First-principles data

Task: estimate the GGA-PBEsol result for Mg5ZnO6 (space group No. 157) (at 20 GPa) (remark: without LO-TO splitting).
Answer: highest zone-center phonon frequency 657 cm-1

Q: What does PET-MAD-S 1.6+D3(BJ) (machine-learned potential) give for ordered KBr0.5I0.5 (space group No. 123) (remark: without LO-TO splitting)?
A: The highest zone-center phonon frequency is 146 cm-1.

Q: What does PET-MAD-S 1.6 (machine-learned potential) give for ordered W0.75Mo0.25Se3 (space group No. 75) (remark: without LO-TO splitting)?
A: The highest zone-center phonon frequency is 366 cm-1.

Q: What does GGA-PBE give for Al3P2As (space group Pmm2) (+1.2% shear strain between [001] and [100]) (remark: without LO-TO splitting)?
A: The highest zone-center phonon frequency is 439 cm-1.

Q: What does SevenNet-0 (machine-learned potential) give for ScGaAl2O6 (space group No. 6) (remark: without LO-TO splitting)?
A: The highest zone-center phonon frequency is 814 cm-1.

Q: What does GGA-PBEsol give for Rb3As5O9 (space group No. 157) (remark: without LO-TO splitting)?
A: The highest zone-center phonon frequency is 829 cm-1.

Q: What does PET-MAD-S 1.6 (machine-learned potential) give for HfNbAlC (space group No. 164) (remark: without LO-TO splitting)?
A: The highest zone-center phonon frequency is 622 cm-1.

Q: What does PET-OMAD-S+D3(BJ) (machine-learned potential) give for ordered Hg0.5Zn0.5S (space group No. 156) ((10-10) plane strained biaxially by +0.5%) (remark: without LO-TO splitting)?
A: The highest zone-center phonon frequency is 337 cm-1.